crystal; case; method; remark; result
(101)-oriented alpha-cristobalite SiO2 with a silanol number of 4.9 OH/nm2 (all single silanols); "reaction O-AlMe(OiPr)* + H2O → O-AlMe(OH)* + iPrOH (co-reactant's ligand exchange; following O-H* + AlMe2(OiPr) → O-AlMe(OiPr)* + CH4; the grafted Al is bonded to one O and one OH of the surface), computational cell spanning 1.63 nm^2"; transition-state theory on HSE06-D3(BJ)//r²SCAN+rVV10; "r2SCAN+rVV10 missed its lab check on barriers; the products lie above the transition state"; "common logarithm of the rate coefficient in s⁻¹ for reaction from the adsorbed state at T = 100 °C 9.4; common logarithm of the rate coefficient in s⁻¹ for reaction from the adsorbed state at T = 200 °C 9.9; common logarithm of the rate coefficient in s⁻¹ for reaction from the adsorbed state at T = 300 °C 10.2; common logarithm of the rate coefficient in s⁻¹ for reaction from the adsorbed state at T = 400 °C 10.4"
dimerized Si(100)-(2×1) with one terminal Si-Cl bond per dimer atom; etch step (*Si)2(*SiCl)SiCl + H2O(g) → (*Si)2SiCl(OH) + *SiHCl (H2O breaking the Si-Si dimer bond), lateral cell size: 1.18 nm²; transition-state theory on rev-vdW-DF2//r²SCAN+rVV10; r2SCAN+rVV10 missed its lab check on barriers; "common logarithm of the rate coefficient in s⁻¹ for crossing the barrier from the adsorbed state at 25 °C -11.0; common logarithm of the rate coefficient in s⁻¹ for crossing the barrier from the adsorbed state at 250 °C -1.0; common logarithm of the rate coefficient in s⁻¹ for crossing the barrier from the adsorbed state at 600 °C 4.3"
otherwise clean Si(001)-2×1, with its top layer of Ge; "reaction SiHCl* → SiCl* + H* (decomposition of an adsorbed fragment; the group's H moves to a surface Ge atom that is two bonds from its site) bridging the two atoms of one dimer (Ge and Ge), 2.36 nm² cell"; transition-state theory on HSE06-D3(BJ)//r²SCAN+rVV10; r2SCAN+rVV10 missed its lab check on barriers; "log10 of the barrier-crossing rate constant (k in s⁻¹) at 400 °C 4.2; log10 of the barrier-crossing rate constant (k in s⁻¹) at 600 °C 6.3; log10 of the barrier-crossing rate constant (k in s⁻¹) at 800 °C 7.6; log10 of the barrier-crossing rate constant (k in s⁻¹) at 1000 °C 8.4"
GaF3(01-12), fivefold site; ligand transfer F* + HCOOH → HCOO* + HF, which hands HCOO to a top Ga atom (originally bonded to 5 F), in-plane supercell area: 2.01 nm2; transition-state theory on rev-vdW-DF2//r²SCAN+rVV10; "r2SCAN+rVV10 missed its lab check on barriers; a lower path may exist"; "log10 of the unimolecular rate constant in s⁻¹ at 150 °C, adsorbed state to transition state -1.5; log10 of the unimolecular rate constant in s⁻¹ at 250 °C, adsorbed state to transition state 1.2; log10 of the unimolecular rate constant in s⁻¹ at 350 °C, adsorbed state to transition state 2.9"
six-coordinated surface site of ScF3(100); ligand transfer F* + BCl3 → Cl* + BFCl2, which hands Cl to a top Sc atom (originally bonded to 6 F), in-plane supercell area: 1.62 nm2; transition-state theory on ωB97M-V//r²SCAN+rVV10; "r2SCAN+rVV10 missed its lab check on barriers; the products lie above the transition state"; "log10 of the unimolecular rate constant in s⁻¹ at 150 °C, adsorbed state to transition state 9.6; log10 of the unimolecular rate constant in s⁻¹ at 250 °C, adsorbed state to transition state 10.2; log10 of the unimolecular rate constant in s⁻¹ at 350 °C, adsorbed state to transition state 10.7"
H-Ge(110) surface with each top Ge atom singly terminated; "etch step (*Ge)(*GeH)GeF2 → the surface without it + GeF2(g) (GeF2 leaving; once the site has reacted with 1 HF), lateral cell size: 1.36 nm²"; transition-state theory on RPBE//r²SCAN+rVV10; r2SCAN+rVV10 missed its lab check on barriers; "log10 of the barrier-crossing rate constant in s⁻¹ at 25 °C -4.9; log10 of the barrier-crossing rate constant in s⁻¹ at 250 °C 3.2; log10 of the barrier-crossing rate constant in s⁻¹ at 600 °C 7.6"
otherwise clean GaP(110) surface; "reaction CH3* → CH2* + H* (decomposition of an adsorbed fragment; the group's H moves to a surface P atom that is three or more bonds from its site, and its C atom bonds to a surface Ga atom that is two bonds from its site) at two bonded surface atoms (Ga-CH3 and P-H), computational cell spanning 1.25 nm^2"; transition-state theory on RPBE//r²SCAN+rVV10; r2SCAN+rVV10 missed its lab check on barriers; "log10 of the barrier-crossing rate constant (k in s⁻¹) at 400 °C -8.4; log10 of the barrier-crossing rate constant (k in s⁻¹) at 550 °C -4.7; log10 of the barrier-crossing rate constant (k in s⁻¹) at 700 °C -2.0"
clean Ge(001)-2×1; reaction S (adatom) + Ge (top layer) → S (top layer) + Ge (adatom) (an adatom's exchange into the top layer), 2.56 nm² cell; transition-state theory on HSE06-D3(BJ)//r²SCAN+rVV10; not checked against measurements; "log10(k/s⁻¹) at 300 °C 2.7; log10(k/s⁻¹) at 400 °C 4.3; log10(k/s⁻¹) at 500 °C 5.4"
hydroxylated m-HfO2(-111) (2.3 terminal OH nm⁻², 2.3 bridging OH nm⁻²); reaction O-H* + TiI4 → O-TiI3* + HI (first ligand exchange), computational cell spanning 1.31 nm^2; transition-state theory on rev-vdW-DF2//r²SCAN+rVV10; "r2SCAN+rVV10 missed its lab check on barriers; a lower path may exist"; "log10 of the rate constant of crossing the barrier from an intermediate in s⁻¹, 100 °C 3.1; log10 of the rate constant of crossing the barrier from an intermediate in s⁻¹, 200 °C 5.2; log10 of the rate constant of crossing the barrier from an intermediate in s⁻¹, 300 °C 6.6; log10 of the rate constant of crossing the barrier from an intermediate in s⁻¹, 400 °C 7.5"
β-ZrF4(100) with one added ZrF4 unit; ligand transfer F* + AlCl3 → Cl* + AlFCl2, which hands Cl to the added Zr atom (originally bonded to 6 F), 1.54 nm² cell; transition-state theory on ωB97M-V//r²SCAN+rVV10; "r2SCAN+rVV10 missed its lab check on barriers; a lower path may exist; the products lie above the transition state"; "log10 of the unimolecular rate constant in s⁻¹ at 150 °C, adsorbed state to transition state 1.4; log10 of the unimolecular rate constant in s⁻¹ at 250 °C, adsorbed state to transition state 3.3; log10 of the unimolecular rate constant in s⁻¹ at 350 °C, adsorbed state to transition state 4.6"
zinc-blende ZnS(110), one H2S per outermost Zn, one in three present as SH + H; etch step *Zn + *SH + HF(g) + H2O(g) → *Zn-F + H2O(g) + H2S(g) (HF turning SH into H2S, with H2O as the proton's relay), in-plane supercell area: 1.22 nm2; transition-state theory on ωB97M-V//r²SCAN+rVV10; "not checked against measurements; a lower path may exist; the products lie above the transition state; the reference surface relaxed to a lower form"; "log10 of the unimolecular rate constant in s⁻¹ at 25 °C, adsorbed state to transition state -8.9; log10 of the unimolecular rate constant in s⁻¹ at 250 °C, adsorbed state to transition state 0.0; log10 of the unimolecular rate constant in s⁻¹ at 600 °C, adsorbed state to transition state 4.7"
otherwise clean GaAs(110); reaction C2H5* + H* → C2H6(g) (recombinative desorption) at two bonded surface atoms (Ga-C2H5 and As-H), 1.35 nm² cell; transition-state theory on r²SCAN+rVV10; "this method missed its lab check on barriers; a higher saddle may lie on the way"; "log10(k/s⁻¹) at 400 °C 2.3; log10(k/s⁻¹) at 550 °C 4.3; log10(k/s⁻¹) at 700 °C 5.6"
diamond (110) (H-terminated apart from the reacting site); reaction BH3(g) → BH2* + H* (dissociative adsorption) at two bonded surface atoms (bare C and bare C), 1.07 nm² simulation cell; transition-state theory on rev-vdW-DF2//r²SCAN+rVV10; r2SCAN+rVV10 missed its lab check on barriers; "log10 of the rate coefficient in s⁻¹ for crossing the barrier out of the adsorbed state at 700 °C 12.2; log10 of the rate coefficient in s⁻¹ for crossing the barrier out of the adsorbed state at 900 °C 12.3; log10 of the rate coefficient in s⁻¹ for crossing the barrier out of the adsorbed state at 1100 °C 12.3"
hydroxylated bixbyite In2O3(111), with 3.4 bridging OH per nm²; reaction O-H* + InCl3 → O-InCl2* + HCl (first ligand exchange), 1.78 nm² cell; transition-state theory on RPBE//r²SCAN+rVV10; "r2SCAN+rVV10 missed its lab check on barriers; a barrierless path may exist; a higher saddle may lie on the way; the products lie above the transition state; the saddle may be that of another motion"; "log10 of the rate coefficient in s⁻¹ for crossing the barrier out of the adsorbed state at 100 °C -4.4; log10 of the rate coefficient in s⁻¹ for crossing the barrier out of the adsorbed state at 200 °C -0.6; log10 of the rate coefficient in s⁻¹ for crossing the barrier out of the adsorbed state at 300 °C 1.8; log10 of the rate coefficient in s⁻¹ for crossing the barrier out of the adsorbed state at 400 °C 3.6"
4H-SiC(0001) fully terminated by OH on the top-layer Si atoms, one per atom; reaction O-H* + AlMe3 → O-AlMe2* + CH4 (first ligand exchange), computational cell spanning 0.98 nm^2; transition-state theory on HSE06-D3(BJ)//r²SCAN+rVV10; "r2SCAN+rVV10 missed its lab check on barriers; a lower path may exist; on the hexagonally stacked one of this polytype's two terraces"; "common logarithm of the rate coefficient in s⁻¹ for reaction from the adsorbed state at T = 300 °C 8.3; common logarithm of the rate coefficient in s⁻¹ for reaction from the adsorbed state at T = 400 °C 8.9"
otherwise clean InP(111)A 2×2 surface; reaction CH3* + H* → CH4(g) (recombinative desorption) at two bonded surface atoms (In-CH3 and P-H), 1.80 nm² simulation cell; transition-state theory on ωB97M-V//r²SCAN+rVV10; "r2SCAN+rVV10 missed its lab check on barriers; a higher saddle may lie on the way"; "log10(k/s⁻¹) at 400 °C -1.2; log10(k/s⁻¹) at 550 °C 1.4; log10(k/s⁻¹) at 700 °C 3.2"
W(110) clean surface; "reaction TiCl2* → TiCl* + Cl* (further dissociation; following TiCl4 → TiCl3* + Cl* and then TiCl3* → TiCl2* + Cl*; the grafted Ti is bonded to four W of the surface), 1.13 nm² simulation cell"; transition-state theory on rev-vdW-DF2//r²SCAN+rVV10; not checked against measurements; "log10(k/s⁻¹) at 100 °C 3.3; log10(k/s⁻¹) at 200 °C 5.3; log10(k/s⁻¹) at 300 °C 6.6; log10(k/s⁻¹) at 400 °C 7.5"
β-Si3N4(10-10) with 4.5 × 10¹⁴ NH2/cm² and 4.5 × 10¹⁴ NH/cm²; "etch step (*N)2Si(OH)2 + H2O(g) + H2O(g) → (*N)Si(OH)3 + *NH + H2O(g) (H2O breaking the Si-N back bond, with a second H2O as the proton's relay; once the site has reacted with 1 H2O), lateral cell size: 1.32 nm²"; transition-state theory on rev-vdW-DF2//r²SCAN+rVV10; r2SCAN+rVV10 missed its lab check on barriers; "common logarithm of the rate coefficient in s⁻¹ for crossing the barrier from the adsorbed state at 25 °C -28.0; common logarithm of the rate coefficient in s⁻¹ for crossing the barrier from the adsorbed state at 250 °C -11.3; common logarithm of the rate coefficient in s⁻¹ for crossing the barrier from the adsorbed state at 600 °C -2.4"
hydroxylated wurtzite ZnO(0001) with 5.6 bridging OH/nm²; "reaction O-In(NMe2)2* + H2O → O-In(NMe2)(OH)* + HNMe2 (co-reactant's ligand exchange; following O-H* + In(NMe2)3 → O-In(NMe2)2* + HNMe2; the grafted In is bonded to one O and one OH of the surface), 1.08 nm² simulation cell"; transition-state theory on HSE06-D3(BJ)//r²SCAN+rVV10; "r2SCAN+rVV10 missed its lab check on barriers; a barrierless path may exist; the polar slab has an unscreened field; the products lie above the transition state; the reference surface relaxed to a lower form"; "log10 of the rate constant in s⁻¹ from an intermediate at 100 °C 10.8; log10 of the rate constant in s⁻¹ from an intermediate at 200 °C 11.3; log10 of the rate constant in s⁻¹ from an intermediate at 300 °C 11.6; log10 of the rate constant in s⁻¹ from an intermediate at 400 °C 11.9"
Cu(110) clean surface; reaction N2H4 → NH2* + NH2* (dissociative adsorption), 1.08 nm² simulation cell; transition-state theory on rev-vdW-DF2//r²SCAN+rVV10; "r2SCAN+rVV10 missed its lab check on barriers; a structure isn't fully relaxed"; "log10 of the rate coefficient in s⁻¹ for crossing the barrier out of the adsorbed state at 100 °C 4.8; log10 of the rate coefficient in s⁻¹ for crossing the barrier out of the adsorbed state at 200 °C 6.7; log10 of the rate coefficient in s⁻¹ for crossing the barrier out of the adsorbed state at 300 °C 7.9; log10 of the rate coefficient in s⁻¹ for crossing the barrier out of the adsorbed state at 400 °C 8.8"
amorphous Si2N2O with 1.7 NH2, 3.4 OH and 3.4 NH per nm²; etch step (*N)(*O)2Si(NH2) + HF(g) + NH3(g) → (*O)2SiF(NH2) + *NH + NH3(g) (HF breaking the Si-N back bond, with NH3 as the proton's relay), at the Si that starts bonded to O at 1.63, O at 1.64, N at 1.71 and N at 1.72 Å, whose 1.72 Å bond breaks, 1.18 nm² cell; transition-state theory on r²SCAN+rVV10; "this method missed its lab check on barriers; a higher saddle may lie on the way; a proton is already shared or passed in the adsorbed state; its edge-sharing tetrahedra may be unusually reactive; one patch of a glass that a learned potential made; one site of one small amorphous model; other bonds change too; the surface is metastable, as it has a lower form"; "common logarithm of the rate coefficient in s⁻¹ for crossing the barrier from the adsorbed state at 25 °C -7.5; common logarithm of the rate coefficient in s⁻¹ for crossing the barrier from the adsorbed state at 250 °C 1.5; common logarithm of the rate coefficient in s⁻¹ for crossing the barrier from the adsorbed state at 600 °C 6.4"
hydroxylated α-phase Al2O3(0001) at 15.3 bridging OH per nm²; "reaction O-H* + O-Ta(OH)4* → (O)2Ta(OH)3* + H2O (condensation; following O-H* + TaCl5 → O-TaCl4* + HCl and then O-TaCl4* + H2O → O-TaCl3(OH)* + HCl and then O-TaCl3(OH)* + H2O → O-TaCl2(OH)2* + HCl and then O-TaCl2(OH)2* + H2O → O-TaCl(OH)3* + HCl and then O-TaCl(OH)3* + H2O → O-Ta(OH)4* + HCl; the grafted Ta is bonded to one O and two OH of the surface), computational cell spanning 1.37 nm^2"; transition-state theory on RPBE//r²SCAN+rVV10; not checked against measurements; "log10 of the barrier-crossing rate constant (k in s⁻¹) at 100 °C 6.6; log10 of the barrier-crossing rate constant (k in s⁻¹) at 200 °C 7.9; log10 of the barrier-crossing rate constant (k in s⁻¹) at 300 °C 8.8; log10 of the barrier-crossing rate constant (k in s⁻¹) at 400 °C 9.4"
clean m-ZrO2(-111); "etch step *OH + *OH → *O + H2O(g) (H2O forming from OH and a neighbouring OH; once the site has reacted with 2 HF), in-plane supercell area: 1.33 nm2"; transition-state theory on r²SCAN+rVV10; "not checked against measurements; the initial surface may have a lower form; the products lie above the transition state"; "log10(k/s⁻¹) for barrier crossing at 25 °C -11.4; log10(k/s⁻¹) for barrier crossing at 250 °C -0.8; log10(k/s⁻¹) for barrier crossing at 600 °C 4.9"
TiO2(101) (anatase), bare; reaction AlMe3 → AlMe2* + Me* (dissociative adsorption), computational cell spanning 1.16 nm^2; transition-state theory on HSE06-D3(BJ)//r²SCAN+rVV10; r2SCAN+rVV10 missed its lab check on barriers; "common logarithm of the rate coefficient in s⁻¹ for reaction from the adsorbed state at T = 100 °C 9.7; common logarithm of the rate coefficient in s⁻¹ for reaction from the adsorbed state at T = 200 °C 10.5; common logarithm of the rate coefficient in s⁻¹ for reaction from the adsorbed state at T = 300 °C 11.0; common logarithm of the rate coefficient in s⁻¹ for reaction from the adsorbed state at T = 400 °C 11.4"
hydroxylated rutile SnO2 (110) surface with terminal and bridging OH densities of 4.7 and 4.7 nm⁻² respectively; "reaction O-SnCl3* + H2O → O-SnCl2(OH)* + HCl (co-reactant's ligand exchange; following O-H* + SnCl4 → O-SnCl3* + HCl; the grafted Sn is bonded to one O and one OH of the surface), 1.29 nm² simulation cell"; transition-state theory on ωB97M-V//r²SCAN+rVV10; "r2SCAN+rVV10 missed its lab check on barriers; sensitive to the slab's thickness; the products lie above the transition state"; "log10 of the rate coefficient in s⁻¹ for crossing the barrier out of the adsorbed state at 300 °C 4.2; log10 of the rate coefficient in s⁻¹ for crossing the barrier out of the adsorbed state at 400 °C 5.5"
Pt(111) clean surface; reaction TaCl5 → TaCl4* + Cl* (dissociative adsorption), 1.07 nm² simulation cell; transition-state theory on r²SCAN+rVV10; "this method missed its lab check on barriers; its electronic state is in doubt"; "log10 of the rate coefficient in s⁻¹ for crossing the barrier out of the adsorbed state at 100 °C 10.5; log10 of the rate coefficient in s⁻¹ for crossing the barrier out of the adsorbed state at 200 °C 11.1; log10 of the rate coefficient in s⁻¹ for crossing the barrier out of the adsorbed state at 300 °C 11.5; log10 of the rate coefficient in s⁻¹ for crossing the barrier out of the adsorbed state at 400 °C 11.7"
Ta(110) clean surface; "reaction F* + H* → HF (ligand's removal by adsorbed hydrogen; following HF → F* + H*), 1.23 nm² simulation cell"; transition-state theory on rev-vdW-DF2//r²SCAN+rVV10; "not checked against measurements; the products lie above the transition state"; "log10(k/s⁻¹) at 100 °C -20.1; log10(k/s⁻¹) at 200 °C -12.8; log10(k/s⁻¹) at 300 °C -8.0; log10(k/s⁻¹) at 400 °C -4.6"
otherwise clean GaSb(110) surface; "reaction PH2* → PH* + H* (decomposition of an adsorbed fragment; the group's H moves to a surface Sb atom that is three or more bonds from its site, and its P atom bonds to a surface Ga atom that is two bonds from its site) at two bonded surface atoms (Ga-PH2 and Sb-H), 1.58 nm² simulation cell"; transition-state theory on HSE06-D3(BJ)//r²SCAN+rVV10; "r2SCAN+rVV10 missed its lab check on barriers; the surface rearranged as it relaxed"; "log10(k/s⁻¹) at 400 °C -1.1; log10(k/s⁻¹) at 550 °C 1.3; log10(k/s⁻¹) at 700 °C 2.9"
La2O3 (0001) (hexagonal, hydroxylated, 10.0 OH/nm²); "reaction O-H* + O-Ta(NtBu)(NEt2)2* → (O)2Ta(NtBu)(NEt2)* + HNEt2 (later ligand exchange; following O-H* + Ta(NtBu)(NEt2)3 → O-Ta(NtBu)(NEt2)2* + HNEt2; the grafted Ta is bonded to one O and one OH of the surface), 1.20 nm² simulation cell"; transition-state theory on HSE06-D3(BJ)//r²SCAN+rVV10; "r2SCAN+rVV10 missed its lab check on barriers; may be largely strain; other bonds change too; the products lie above the transition state"; "log10(k/s⁻¹) at 100 °C 7.4; log10(k/s⁻¹) at 200 °C 8.4; log10(k/s⁻¹) at 300 °C 9.1; log10(k/s⁻¹) at 400 °C 9.6"
Re(0001) with its terrace covered by 5.7 Cl per nm²; etch step *ReO3 + *Cl → ReO3Cl(g) (the Re is an adatom, and takes Cl from the terrace), in-plane supercell area: 1.05 nm2; transition-state theory on r²SCAN+rVV10; "not checked against measurements; a higher saddle may lie on the way; the products lie above the transition state"; "log10(k/s⁻¹) for barrier crossing at 25 °C -13.7; log10(k/s⁻¹) for barrier crossing at 250 °C -2.6; log10(k/s⁻¹) for barrier crossing at 600 °C 3.3"